Formula & Case & Functional & Result \\
\hline
an isolated pair of neutral Ba and Ir atoms & lowest electronic state found & scalar-relativistic r²SCAN & splitting between the two lowest-energy electron configurations found (R = 0.4 Å) 0.03 eV; splitting between the two lowest-energy electron configurations found (R = 0.45 Å) 0.51 eV; splitting between the two lowest-energy electron configurations found (R = 0.5 Å) 0.70 eV; splitting between the two lowest-energy electron configurations found (R = 0.6 Å) 0.63 eV; splitting between the two lowest-energy electron configurations found (R = 0.7 Å) 0.83 eV; splitting between the two lowest-energy electron configurations found (R = 0.8 Å) 0.24 eV \\
Cu + Sn system (two neutral atoms in free space) & lowest electronic state found & scalar-relativistic r²SCAN & splitting between the two lowest-energy electron configurations found (R = 1.5 Å) 0.24 eV; splitting between the two lowest-energy electron configurations found (R = 1.6 Å) 0.06 eV; splitting between the two lowest-energy electron configurations found (R = 1.8 Å) 0.47 eV; splitting between the two lowest-energy electron configurations found (R = 2 Å) 0.71 eV; splitting between the two lowest-energy electron configurations found (R = 2.2 Å) 0.85 eV \\
Na + Br system (two neutral atoms in free space) & lowest electronic state found & scalar-relativistic r²SCAN & splitting between the two lowest-energy electron configurations found (R = 0.3 Å) 0.08 eV; splitting between the two lowest-energy electron configurations found (R = 0.35 Å) 0.63 eV \\
Be + Bi system (two neutral atoms in free space) & lowest electronic state found & scalar-relativistic r²SCAN & splitting between the two lowest-energy electron configurations found (R = 2.2 Å) 0.11 eV \\
Rb + Y system (two neutral atoms in free space) & lowest electronic state found & scalar-relativistic r²SCAN & splitting between the two lowest-energy electron configurations found (R = 0.5 Å) 0.17 eV; splitting between the two lowest-energy electron configurations found (R = 0.6 Å) 0.13 eV; splitting between the two lowest-energy electron configurations found (R = 0.7 Å) 0.32 eV; splitting between the two lowest-energy electron configurations found (R = 0.8 Å) 0.09 eV; splitting between the two lowest-energy electron configurations found (R = 0.9 Å) 0.08 eV; splitting between the two lowest-energy electron configurations found (R = 1 Å) 0.17 eV \\
Li + I system (two neutral atoms in free space) & lowest electronic state found & scalar-relativistic r²SCAN & splitting between the two lowest-energy electron configurations found (R = 0.1 Å) 0.07 eV \\
Mg + La system (two neutral atoms in free space) & lowest electronic state found & scalar-relativistic r²SCAN & splitting between the two lowest-energy electron configurations found (R = 1.3 Å) 0.29 eV; splitting between the two lowest-energy electron configurations found (R = 1.4 Å) 0.55 eV; splitting between the two lowest-energy electron configurations found (R = 1.5 Å) 0.28 eV; splitting between the two lowest-energy electron configurations found (R = 1.6 Å) 0.10 eV; splitting between the two lowest-energy electron configurations found (R = 1.8 Å) 0.04 eV; splitting between the two lowest-energy electron configurations found (R = 2 Å) 0.01 eV \\
an isolated pair of neutral Zr and Ru atoms & lowest electronic state found & scalar-relativistic r²SCAN & splitting between the two lowest-energy electron configurations found (R = 0.3 Å) 0.36 eV; splitting between the two lowest-energy electron configurations found (R = 0.35 Å) 0.50 eV; splitting between the two lowest-energy electron configurations found (R = 0.4 Å) 0.02 eV; splitting between the two lowest-energy electron configurations found (R = 0.45 Å) 0.27 eV; splitting between the two lowest-energy electron configurations found (R = 0.5 Å) 0.10 eV; splitting between the two lowest-energy electron configurations found (R = 0.6 Å) 0.33 eV \\
As + La system (two neutral atoms in free space) & lowest electronic state found & scalar-relativistic r²SCAN & splitting between the two lowest-energy electron configurations found (R = 0.5 Å) 0.56 eV; splitting between the two lowest-energy electron configurations found (R = 0.7 Å) 0.09 eV; splitting between the two lowest-energy electron configurations found (R = 0.8 Å) 0.61 eV; splitting between the two lowest-energy electron configurations found (R = 0.9 Å) 0.77 eV; splitting between the two lowest-energy electron configurations found (R = 1 Å) 0.74 eV; splitting between the two lowest-energy electron configurations found (R = 1.1 Å) 0.67 eV \\
Al + Bi system (two neutral atoms in free space) & lowest electronic state found & scalar-relativistic r²SCAN & splitting between the two lowest-energy electron configurations found (R = 0.6 Å) 0.16 eV; splitting between the two lowest-energy electron configurations found (R = 2 Å) 0.28 eV; splitting between the two lowest-energy electron configurations found (R = 2.2 Å) 0.30 eV; splitting between the two lowest-energy electron configurations found (R = 2.4 Å) 0.57 eV \\
He + Te system (two neutral atoms in free space) & lowest electronic state found & scalar-relativistic r²SCAN & splitting between the two lowest-energy electron configurations found (R = 3 Å) 0.09 eV \\
F + Si system (two neutral atoms in free space) & lowest electronic state found & scalar-relativistic r²SCAN & splitting between the two lowest-energy electron configurations found (R = 0.1 Å) 0.92 eV; splitting between the two lowest-energy electron configurations found (R = 0.125 Å) 0.06 eV; splitting between the two lowest-energy electron configurations found (R = 0.7 Å) 0.70 eV \\